Simulation summary

* In2N in P3m1: r2SCAN volume 19.3 Å³ per atom
* BiVO<sub>4</sub> (bismuth vanadate) in R3m: r2SCAN net magnetic moment 0.00 μB per atom
* Sm4EuNi3C in Pmmm: r2SCAN formation energy -0.20 eV per atom
* Ba5 O23 Re1 Ti8 in P1: r2SCAN+U largest atomic moment 1.20 μB, magnetisation 0.00 T, lead of parallel spins over the best other order -128 meV per magnetic atom
* chalcopyrite MgSiAs2 in I-42d: derived from diffusion Monte Carlo on cohesion (with LDA's fixed nodes) and from the RPA on formation and cohesion (on r2SCAN's orbitals) shortfall of the RPA's cohesive energy 0.14 eV per atom
* SrV4N4 in I4/m, (110) surface: r2SCAN surface energy 1.25 J/m²
* Co4 In2 Pd2 Sc3 Sn1 in Immm, face: (0 1 0): the study of a magnetic slab (r2SCAN) rise of the most magnetic element's moment at the face 0.07 μB
* KBiScRuO6 in R3: HSE06 formation energy -1.80 eV per atom